Calculated properties

compound	space group	theory	D(E) averaged from about 0.2 eV below to about 0.2 eV above EF [states/eV per atom]
Mg3Li2Au	P-3m1, trigonal	GGA-PBE	0.341